Computed values

PBE0-D3(BJ) predicts that the gas-phase reaction SiH3Cl → SiH3 + Cl (remark: not checked against measurements) has a ΔH_298K of reaction of 444.8 kJ mol⁻¹ and a reaction entropy at 298 K and 1 bar of 131 J/(mol K). PBE0-D3(BJ)//ωB97X-D3(BJ) predicts that the homogeneous gas-phase silylation step TiF₄ + Si₂H₆ → Ti(SiH₃)F₃ + SiH₃F (remark: not checked against measurements) has a 298 K reaction enthalpy of 74.5 kJ mol⁻¹. r2SCAN-D4//PBE0-D3(BJ) predicts that the gas-phase reaction SiF2 → SiF + F has a ΔH_298K of reaction of 633.5 kJ mol⁻¹. rev-vdW-DF2//PBE0-D3(BJ) predicts that the gas-phase reaction CH3C(CH3)NH → CH3C(CH3)N + H (remark: not checked against measurements) has a ΔH_298K of reaction of 376.8 kJ mol⁻¹. RPBE//PBE0-D3(BJ) predicts that the gas-phase reaction Rh(Me-amd)(CO)2 → Rh(CO)2 + Me-amd (Me-amd: N,N'-dimethylacetamidinate) (remark: not checked against measurements) has a ΔH_298K of reaction of 310.7 kJ mol⁻¹. PBE0-D3(BJ) gives the gas-phase reaction BMe2(NHEt) → BHMe2 + HN=CHMe (remark: not checked against measurements) a ΔH_298K for the reaction of 235.8 kJ mol⁻¹ and a reaction entropy at 298 K and 1 bar of 170 J/(mol K). r2SCAN-D4//ωB97X-D3(BJ) predicts that the ligand-exchange pathway from GeCl₄ + AlH₃ to GeHCl₃ + AlH₂Cl in the gas phase (remark: not checked against measurements) has a 298 K reaction enthalpy of -106.6 kJ mol⁻¹. r2SCAN-D4//PBE0-D3(BJ) gives the gas-phase reaction WH6 + NH3 → WH5(NH2) + H2 (remark: not checked against measurements) a ΔH_298K for the reaction of -113.3 kJ mol⁻¹.